Simulation summary

According to r²SCAN+D3(BJ), PoBiBr (P3m1) (+3% uniaxial strain along [11-20], other dimensions held) has a calculated E_g (direct) of 0.923 eV.
At the r²SCAN+D3(BJ) level, a 2D form of titanium tin selenide (TiSn3Se8) (uniaxial ΔL/L_0 = -0.75% along the in-plane direction orthogonal to a shortest lattice vector) shows an electron affinity (EA) of 5.84 eV.